Calculated properties

When the reaction O-SiH2(SiH3)* + NH3 → O-SiH2(NH2)* + SiH4 (co-reactant's ligand exchange; following O-H* + Si3H8 → O-SiH2(SiH3)* + SiH4; the grafted Si is bonded to one O of the surface) on SiO2(101) (α-cristobalite, 4.9 single silanols/nm²) (1.63 nm² cell) is calculated with transition-state theory on RPBE//r2SCAN+rVV10 (remark: r2SCAN+rVV10 missed its lab check on barriers; a higher saddle may lie on the way), the log10 of the rate constant of crossing the barrier in s⁻¹ (from the adsorbed state, 300 °C) is -3.0 and the log10 of the rate constant of crossing the barrier in s⁻¹ (from the adsorbed state, 400 °C) is -0.8.